## SrScGaSiO$_{6}$ (P2$_{1}$/c, no. 14)
r²SCAN results
density: 4.33 g/cm3
signed distance to the hull of all other phases (positive above): -10 meV atom⁻¹
atomisation energy per atom: 6.17 eV per atom

## La4Ti4O12NF (F-43m)
r2SCAN+U results
net magnetization: 0.00 Bohr magnetons per atom